First-principles data

r²SCAN ΔSCF on r²SCAN+rVV10 geometries run on Si(100)-p(2×2) (clean, buckled dimers), Cl atom (bonded to Hf; one of 2 alike) of intact adsorbed HfCl4, 0.85 nm⁻² coverage (remark: not checked against measurements; at best metastable, as a reacted form is lower; less sure, as electrons probably drifted into a level that the hole pulls down) finished: Cl 2p3/2 core-level shift with respect to Hf-bound Cl in gaseous HfCl₄ = -2.33 eV, final-state relaxation contribution to the Cl 2p3/2 chemical shift from chlorine bonded to hafnium in the free HfCl₄ molecule = -1.89 eV
LDA run on rutile cell of 8 TiO₂ formula units in which cerium replaces 4 of the titanium atoms, one quasi-random cell, stress-free, space group P1, the ideal rutile cell's axes a ≤ b, single domain at 0 K and fixed strain (remark: the same calculation in r2SCAN+rVV10 missed its lab check; the rutile cell is partly reconstructed; the cell is polar, so this may be a frozen ferroelectric's response; undoped rutile TiO2 comes out much too soft) finished: differential permittivity along c averaged over fields from −1 to +1 MV/cm = 38.2, dielectric polarization induced by a c-axis bias of 1 MV/cm of the stiffer polarity = 3.27 μC/cm2, electrostatic energy density stored under a c-axis field of 1 MV/cm in the stiffer sense = 1.63 J/cm³, field-induced polarization at 1 MV/cm along c (softer field polarity) = 3.32 μC/cm2, c-axis energy storage density (ESD) at 1 MV/cm for the softer polarity = 1.66 J/cm³
a collision-limit estimate on CCSD(T)//PBE0-D3(BJ) run on gas-phase reaction Si(NMe2)(OMe)3 → Si(NMe2)(OMe)2 + OMe (remark: not checked against measurements) finished: log10 of the upper-bound first-order rate constant (s⁻¹) in the high-pressure limit at 200 °C = -37.7, log10 of the upper-bound first-order rate constant (s⁻¹) in the high-pressure limit at 300 °C = -27.7, log10 of the upper-bound first-order rate constant (s⁻¹) in the high-pressure limit at 400 °C = -20.7
rev-vdW-DF2 run on amorphous SiO2 with 4.1 OH per nm², band of the O-H stretch of weakly hydrogen-bonded OH bonded to Si (one mode per cell) at the reacting site after the step O-H* + SiMe3Cl → O-SiMe2Cl* + CH4, 1.5 nm² cell (remark: such values missed their lab check in r2SCAN+rVV10; one small patch, and a learned potential made the glass; the product may have lower forms) finished: harmonic frequency = 3418 cm-1
r2SCAN run on Chevrel-phase Mo₆YSe₈ finished: hexagonal lattice constant a = 9.518 angstrom, c-axis length of the hexagonal unit cell = 11.822 angstrom
ωB97X-D3(BJ) run on gaseous dmamp, name: 1-dimethylamino-2-methyl-2-propoxyl radical finished: minimum bond length d_min(C–H) = 1.100 angstrom, longest C–H bond length = 1.107 angstrom, minimum bond length d_min(C–N) = 1.419 angstrom, longest C–N bond length = 1.449 angstrom, shortest C–C bond distance = 1.542 angstrom, d_max(C–C bond) = 1.625 angstrom
ωB97M(2)//PBE0-D3(BJ) run on gas-phase reaction GeMe3(StBu) → GeMe3(SH) + Me2C=CH2 (remark: not checked against measurements) finished: ΔH(298 K) of reaction = 70.6 kJ/mol
optB88-vdW//rev-vdW-DF2 run on C2H4 adsorbed on Ni(111) (remark: the same calculation in rev-vdW-DF2 missed its lab check on binding energies) finished: harmonic Gibbs free energy of adsorption at 10 Pa and 200 °C = 0.17 eV, harmonic Gibbs free energy of adsorption at 10 Pa and 300 °C = 0.41 eV, harmonic Gibbs free energy of adsorption at 10 Pa and 400 °C = 0.65 eV
transition-state theory on rev-vdW-DF2//r²SCAN+rVV10 run on clean (0001) surface of ruthenium, reaction Hf(MeCp)2Me(OMe) → C14H19HfO* + H* (by C-H scission; Hf(MeCp)2Me(OMe) = methoxo(methyl)bis(methylcyclopentadienyl)hafnium) at a full inhibitor layer of butylphosphonic acid (bound by BuPO3H2 → PC4H10O3* + ½ H2; 5.7 per nm²), less one molecule per cell,, cell footprint 1.57 nm², gas pressure set to 10 Pa (remark: not checked against measurements; a higher saddle may lie on the way; a product has no bond to the surface, and might desorb; an unconfirmed saddle; the reference layer relaxed to a lower form; with estimated vibrations) finished: log10(k_rev/s⁻¹) at 250 °C = -5.9
PBEsol + Landauer transport run on F segregated at the fcc Cu Σ5 (210)[001] symmetric tilt GB, solute in place of Cu, solute density per area 1.17 nm⁻² (remark: the same calculation in r2SCAN missed its lab check on pure metals' clean boundaries; may not be converged) finished: change in specific resistance relative to the clean grain boundary = 0.109 fΩ m², specific resistance (resistance × area) = 0.249 fΩ m², average reflection probability R = 22.4 %, Landauer conductance per unit area = 0.9000 ×10¹⁵ S/m²
rev-vdW-DF2 run on pseudomorphic Ni on monolayer h-BN (remark: the same calculation in r2SCAN+rVV10 missed its lab check on wetting) finished: energy per atom to add ML 3, referenced to strain-free bulk metal = 0.03 eV
r²SCAN + SOC + Boltzmann transport with a constant mean free path run on Os₂BaP₂ (space group I4/mmm, #139), r2SCAN-relaxed structure (remark: the same calculation in r2SCAN missed its lab check; so anisotropic that a polycrystal's value can lie far from the mean) finished: normal Hall coefficient at 295 K (low field along a, negative for n-type conduction) = 2.82 ×10⁻¹⁰ m³/C, weak-field ordinary Hall constant at 295 K for a c-axis field (positive if hole-like) = -0.704 ×10⁻¹⁰ m³/C, ordinary ⟨RH⟩ (295 K, B → 0, orientation average) = 1.65 ×10⁻¹⁰ m³/C
PBE0-D3(BJ) run on gas-phase reaction InCl2(OCH2CF3) → InCl2 + OCH2CF3 (remark: not checked against measurements) finished: bond strength as the dissociation enthalpy at T = 298 K = 280.8 kJ/mol, ΔS(298 K, 1 bar) for the reaction = 187 J/(mol K)
PBEsol on r²SCAN geometries run on AlN (space group P6₃mc, #186), Be substituting for Al at a prismatic stacking fault (PSF) on (112̄0), displacement vector 1/2[11̄01], charge state -1 (remark: not checked against measurements) finished: E_seg at the site nearest the fault plane, negative for binding = -0.124 eV
ωB97M-V//ωB97X-D3(BJ) run on gas-phase release of a singly charged hydrogen cation from AlH₂(PH₃)⁺ to form AlH(PH₃) (remark: not checked against measurements) finished: dissociation energy (T = 0 K) = 9.89 eV
r2SCAN run on a-InGaZnO (In:Ga:Zn = 1:3:2), O atom (bonded to 2 Ga and 1 Zn; 3.02 Å from the defect) at an O vacancy holding two H (charge +2; as one H on metal and a hydroxyl; the missing O was bonded to 2 Ga and 1 Zn; nearest metals Ga at 1.9 Å, Ga at 2.0 Å, Zn at 2.9 Å, Ga at 3.3 Å and Ga at 3.3 Å) (remark: not checked against measurements; a learned potential made the glass; without the cell's charged background, about 0.2 eV higher per unit of positive charge; with the core hole its sign may differ) finished: initial-state O 1s binding energy relative to the average for oxygen in the defect-free film = 0.77 eV, defect-induced initial-state shift in the O 1s binding energy of the same atom = 0.49 eV
ωB97M-V/SMD//B3LYP-D4 with no outer waters run on reaction [In(H₂O)₆]³⁺ + HO₂⁻ ⇌ [In(HO₂)(H₂O)₅]²⁺ + H₂O in aqueous solution, ligand, in any protonation state: peroxide (remark: this method missed its lab check; the method's mean absolute error on like measurements is 8.1 log units) finished: decadic logarithm of the complexation constant at 25 °C = 17.4, ΔG° of reaction at 25 °C = -99.1 kJ/mol
r2SCAN run on amorphous InGaZnO₄ quenched at 3 K/ps, O atom (bonded to 1 In, 1 Ga and 2 Zn; 3.30 Å from the defect) at an O vacancy holding two H (charge +2; as one H on metal and a hydroxyl; the missing O was bonded to 2 In and 1 Ga; nearest metals Ga at 1.9 Å, In at 2.0 Å, In at 2.3 Å, Ga at 3.3 Å and Zn at 3.6 Å) (remark: such values missed their lab check; a learned potential made the glass) finished: ¹⁷O NMR quadrupolar coupling parameter C_Q = -2.36 MHz, asymmetry parameter η of the electric field gradient tensor = 0.79
ωB97X-D3(BJ) run on gaseous ZnFCl⁻, doublet, anion of: chlorofluorozinc finished: mode 1 harmonic frequency (3 modes sorted low to high) = 124 cm-1, mode 2 harmonic frequency (3 modes sorted low to high) = 280 cm-1, mode 3 harmonic frequency (3 modes sorted low to high) = 486 cm-1
r2SCAN run on m-ZrO₂, complex formed by a Si substitutional on Zr and a C substitutional on O, charge +2, at a 3-fold site of O, C1 symmetry, local vibrational mode: the 2nd highest of 2 (remark: its lab check passed, but had no case like this) finished: harmonic vibrational frequency = 861 cm-1, harmonic frequency with ¹³C substituted for ¹²C at the defect C atom = 844 cm-1, harmonic wavenumber for ²⁸Si → ³⁰Si isotopic substitution at the Si atom of the defect = 860 cm-1, ¹⁸O-labelled mode wavenumber in the harmonic approximation (label replacing one ¹⁶O at 1.42 Å from the C of the defect) = 849 cm-1
r²SCAN+rVV10 run on B2H6 adsorbed on hydroxylated α-Al2O3(0001), with 15.3 bridging OH per nm², coverage 0.73 per nm², intact finished: smallest interatomic distance between non-bonded adsorbate B and surface O atoms = 2.83 angstrom, largest Δd(B-H) on adsorption = 0.019 angstrom
HISS run on Si4O5N2 on Si(001), Si dangling bond (backed by three Si, a model of the Pb1 centre) with added O near the interface, 1.1 Å into the Si from interface 2 (remark: one site in one model; a metastable level in HSE06; a lower structure may be missing; the passivant also bonds to other atoms; a nearby site is lower; a lower state of another sort isn't counted; includes a wider rearrangement of the stack; the same calculation in HSE06 missed its lab check) finished: trap energy ET − EV for the +1/0 transition, referenced to the Si valence band = 0.34 eV, trap energy ET − EV for the 0/-1 transition, referenced to the Si valence band = 0.11 eV
r²SCAN molecular dynamics run on graphite(0001) surface, one impact of a neutral 36 eV Ar atom, incident along the normal, on a line that passes 0.70 Å from C at the top and 0.72 Å from C at the top, slab at 0 K, at the moment of the greatest force on the projectile (remark: one trajectory, not a mean) finished: F_projectile = 30.4 eV/Å, rNN(projectile–C) = 1.57 angstrom, depth of the incident particle beneath the highest host atom (negative when above) = -1.14 angstrom, E_kin,proj = 14.79 eV
scalar-relativistic CCSD(T) run on pair of neutral I and Ir atoms in vacuum, lowest state identified, atoms colliding head-on, vs. initial relative kinetic energy (remark: not checked against measurements) finished: minimum interatomic separation R_min in a collision at 300 eV = 1.021 angstrom, minimum interatomic separation R_min in a collision at 1000 eV = 0.765 angstrom, minimum interatomic separation R_min in a collision at 3000 eV = 0.564 angstrom